{"compound": "carbon on the oxygen site near the interface of a-HfO2 on a-InGa3Zn2O8", "system": "at a depth of 6.8 Å in amorphous InGa3Zn2O8 from interface 2", "method": "TASK", "remark": "one site in one model; the glass itself may hold the carrier; the defect moves or rebonds away from this site; includes a wider rearrangement of the stack; an unsure charge correction; the same calculation in HSE06 missed its lab check", "transition level above valence band of amorphous InGa3Zn2O8 (+6/-2) [eV]": 2.11}
{"compound": "interstitial Ga atom in the vicinity of the a-Al2O3/a-InGa3Zn2O8 interface", "system": "1.8 Å into amorphous InGa3Zn2O8 from interface 1, bonded to 4 O at charge +3 and to 3 O + 1 Zn at charge +1", "method": "HISS", "remark": "one site in one model; a metastable level in HSE06; includes a wider rearrangement of the stack; not converged with the cell's size; the same calculation in HSE06 missed its lab check", "transition level above valence band of amorphous InGa3Zn2O8 (+2/+1) [eV]": 2.80}